First-principles data

WMoIrCu in Pmm2 (under 20 GPa) was studied in r²SCAN, where its distance from iridium to the furthest atom in its first coordination sphere equals 2.779 Å and its relative volume variation equals -5.855 %.
Nb2CoIr in Pmn21 (-4.5% biaxial strain in the (010) plane) was studied in r²SCAN, where its distance from iridium to the furthest atom in its first coordination sphere equals 4.019 Å and its perpendicular strain ε⊥ along the (010) normal equals 10.95 %.